LiBr, thin (11-20)-oriented layer, approximately 8 Å thick | PBEsol+D3(BJ) | electron affinity 2.16 eV
Ti$_3$CoCu$_2$S$_8$ (R-3m) | PBEsol+DMFT | largest lasting moment of a d shell in the paramagnet 0.500 μB | largest instantaneous moment of a d shell 1.460 μB
Ti2VC2 (C2/m), (001) surface, 16.6 Å film | DFT-HSE06 | density of states within about 0.2 eV of the Fermi level 0.407 states/eV per atom
HgTl$_2$SiTe$_4$ (I-42m) | DFT-PBEsol | volume 30.3 Å³ per atom
Rh$_2$LaP$_2$ (I4/mmm) | DFT-r2SCAN | lattice constant a 4.196 Å | lattice constant c 19.30 Å | density 7.950 g/cm³ | mean distance to the nearest neighbour 2.549 Å | shortest distance between two atoms 2.343 Å
As1 Br6 Cs2 Na1 (Fm-3m), neutral Na self-interstitial, 30-site supercell, all Δμ = 0 relative to the elemental phases | PBEsol+D3(BJ) (remark: doubtful: it includes the strain energy of another functional's geometry) | formation energy -0.69 eV
PdNi$_2$Si$_4$ (Cm) | DFT-HSE06 | density of states within about 0.4 eV of the Fermi level 0.251 states/eV per atom
ZnPdRhY(110) surface (F-43m), 6.8-Å-thick slab | DFT-PBEsol | work function 3.69 eV
Y$_3$MgO (R-3m), point defect Pb$_{\mathrm{Mg}}$, 1 in every 7 substituted | r²SCAN+SOC (remark: doubtful: it includes the strain energy of another functional's geometry) | substitution energy -1.42 eV
NbS (P3m1) | DFT-PBEsol | density of states within about 0.4 eV of the Fermi level 0.574 states/eV per atom
Pt$_2$Sc$_3$Mg (Pmc2$_1$), point defect Zr$_{\mathrm{Sc}}$ (site 1 of 3), 1 in every 12 substituted | DFT-r2SCAN | substitution energy 0.36 eV
SnCu$_2$ (P4/nmm), point defect Cd$_{\mathrm{Sn}}$, 1 in every 8 substituted | DFT-r2SCAN | density of states within about 0.4 eV of the Fermi level 0.312 states/eV per atom
Pd$_3$Se$_2$ (R32) | DFT-r2SCAN | theoretical band gap 0.00 eV
Ga8As3Sb5 (Pm), neutral Ga vacancy (site 3 of 8), 32-atom cell, from the pure elements | MACE-MPA-0 (machine-learned potential) | formation energy 2.04 eV
Sr2PAt (R-3m) | PET-MAD-S 1.6 (machine-learned potential) | bulk modulus 26 GPa
Sn$_4$Cu$_2$Au (R-3m) | DFT-PBEsol (remark: without LO-TO splitting) | highest zone-center phonon 177 cm⁻¹